DFT results

DFT (r2SCAN) gives a Ge vacancy near the SiO$_2$/Si$_{0.75}$Ge$_{0.25}$(110) interface (Si$_{0.75}$Ge$_{0.25}$ strained to Si) (distance into Si$_{0.75}$Ge$_{0.25}$ from interface 1: 2.9 Å, first coordination shell of 1 Ge and 3 Si) (remark: one site in one model; shallow levels aren't counted) a stable charge state at the VBM of Si$_{0.75}$Ge$_{0.25}$ of 0.00 e and a stable charge state for the Fermi level at the Si$_{0.75}$Ge$_{0.25}$ conduction band minimum of -1 e. HISS gives Zn on Si's site near the interface of pseudomorphic Si0.75Ge0.25 on Si(001) (2.0 Å into the Si from interface 1, at a site bonded to 4 Si) (remark: one site in one model; shallow levels aren't counted) a stable charge state at the VBM of Si$_{0.75}$Ge$_{0.25}$ of 0.00 e and a stable charge state for the Fermi level at the Si$_{0.75}$Ge$_{0.25}$ conduction band minimum of -2 e.